First-principles data

Within r2SCAN+rVV10, antipolar orthorhombic (Pbca) HfO2 with Ho on 18.8% of the cation sites and compensating vacancies on 4.69% of the O sites (stress-free, one quasi-random Hf26Ho6O61 cell) (remark: a more distorted form of the stress-free antipolar phase is lower) is found to have a Bader charge of Ho (average) of 2.20 e, a Bader charge of Hf (average) of 2.72 e and a Bader charge of O (average) of -1.38 e.